H-terminated Si0.5Ge0.5(100)-(2×1) (one H per dimer atom) after addition of 2.4 HF per nm², recoil ejection of SiH2 from the surface, kick along the outward normal to the group SiH2 as a whole, which has 2 Si-Ge bonds to the surface and whose Si lies 2.95 Å below the highest atom, 1.22 nm² cell at 0 K, one trajectory after a recoil of 5.216 eV | r2SCAN molecular dynamics | maximum magnitude of the restoring force acting on the outgoing SiH2: 3.38 eV/Å | SiH2 rise at max. force: 0.93 Å | ejection angle from the surface normal as the SiH2 clears the surface: 21 deg | in-plane translational energy of SiH2 on leaving the surface: 0.03 eV | kinetic part of the SiH2 rovibrational energy at escape: 0.01 eV | slab kinetic energy at the moment of SiH2 escape: 0.30 eV